Calculated properties

Q: What does r2SCAN give for FeGeOS (P212121, #19)?
A: The electric field gradient (EFG) Vzz at oxygen nuclei is -9.18 ×10²¹ V/m², the O quadrupolar asymmetry parameter ηQ is 0.80, the absolute value of eQV_zz/h at the oxygen nucleus is 5.68 MHz, the maximum oxygen nuclear quadrupole resonance (NQR) frequency is 1.55 MHz, the electric field gradient (EFG) Vzz at sulfur nuclei is 7.01 ×10²¹ V/m² and the S quadrupolar asymmetry parameter ηQ is 0.34.

Q: What does r2SCAN give for Ca3Pt4Ga2 (C2/m, #12)?
A: The mean Ca Bader volume is 14.0 Å^3, the mean Pt Bader volume is 27.8 Å^3 and the mean Ga Bader volume is 17.7 Å^3.

Q: What does r2SCAN give for TiFeCo2Ir2Al2 (P-4m2, #115)?
A: The modulus of elasticity in shear is 105 GPa, the E-modulus is 270 GPa, the Poisson coefficient is 0.29, the ρ is 10.5 g/cm3, the bulk modulus B is 211 GPa and the A^U is 0.61.

Task: estimate the r2SCAN result for Ba2Ag6Ga3 (P-62m, #189).
Answer: unscreened free-electron (Drude) plasma energy 3.69 eV, lowest-energy plasmon 7.99 eV, plasmonic quality factor −ε1/ε2 at 633 nm 0.55, opaque-surface solar absorptance α_sol 35 %, luminous transmittance T_lum for a 10 nm thin film 29 % and spectral width of the hyperbolic regime 0.00 eV